Calculated properties

## NbIO<sub>4</sub>F<sub>2</sub> in P1
HSE06+D3(BJ) results
remark: doubtful: the cell and its end members may not have kept one structure
energy of mixing from IO2F and NbO2F in the Cc structure: -6.739 meV/atom